Computed values

DFT-PBEsol gives monoclinic Cs2AcLaSe3S [Pm] an atomic volume of 35 Å^3/atom.
vdW-DF gives zinc-blende MgTe (uniaxial [110] strain of +2.4%, laterally clamped) a total energy per atom referenced to zero strain of 3.575 meV per atom and a uniaxial stress (tension positive) of 1.320 GPa.
HSE06+D3(BJ) gives monoclinic Zr2PbGeS6Se2 [Cm] an effective mass of electrons of 0.56 mₑ.
DFT-PBEsol gives orthorhombic Cs2PbBrI3 [Immm] a calculated band gap of 1.8 eV.
HSEsol gives monoclinic Ga2AlP2As [Cm] a calculated band gap of 2.1 eV.
DFT (r2SCAN) gives trigonal CaMn2As2 [P-3m1] (under biaxial strain of +1% in the (0001) plane) (remark: not the ground state) an atomic volume of 23 Å^3/atom.
hybrid DFT (HSE06) predicts that hexagonal CuAlBi [P63mc] has a bulk modulus of 60 GPa.
hybrid DFT (HSE06) predicts that trigonal Ba2H3Br [P-3m1] (constrained to the Ba2H3I lattice) has a calculated minimum direct energy gap of 3.352 eV.
DFT-PBEsol predicts that monoclinic Mg2Zn4S2TeSe3 [C2] has a hole conductivity effective mass (directional harmonic mean) of 0.342 mₑ, a G_H of 23.36 GPa, an aggregate Young's modulus Y (VRH) of 61.93 GPa, a highest Γ-point phonon frequency of the simulation cell of 337.4 cm⁻¹, a ΔH_mix relative to MgZn2SSe2 (Imm2) and MgZn2STe2 (Imm2) of -0.304 meV per atom and a ν (Hill average) of 0.326.
DFT-PBEsol predicts that cubic Fr2LuAgBr6 [Fm-3m] (uniaxially strained by +0.75% along [110]) has a static dielectric constant ε_0 of 11.
DFT (r2SCAN) gives orthorhombic Sc3Hf2ZrRu6 [Immm] a N(E) within ~0.4 eV of E_F of 0.488 states/eV per atom, a highest Γ-point phonon frequency of the simulation cell of 286.4 cm⁻¹ and a ΔH_mix relative to ScZrRu2 (Fm-3m) and ScHfRu2 (Fm-3m) of -0.041 meV per atom.
DFT (r2SCAN) predicts that tetragonal Ti3FeRh2 [P4/mmm] has an atomic volume of 14 Å^3/atom.
hybrid DFT (HSE06) predicts that rhombohedral In2Sc3N5 [R3m] (constrained to the Ga2Sc3N5 lattice) has a calculated minimum direct energy gap of 2.911 eV.
revTPSS gives Sr3In2O5Se [P4/mmm] an effective mass of electrons of 0.20 mₑ.
MACE-MPA-0 (machine-learned potential) predicts that cubic NaCdIrH6 [F-43m] has an aggregate compressional wave velocity V_P of 3.975 km s⁻¹, a polycrystalline shear wave velocity of 2.115 km s⁻¹ and a Debye characteristic temperature from elastic data of 331.7 K.
SevenNet-0 (machine-learned potential) gives tetragonal Ti3Zn2Si [P4/mmm] an elastic modulus C44 of 57.59 GPa, a ν (Hill average) of 0.322, an aggregate compressional wave velocity V_P of 5.265 km s⁻¹, a polycrystalline shear wave velocity of 2.696 km s⁻¹ and a Debye characteristic temperature from elastic data of 366.4 K.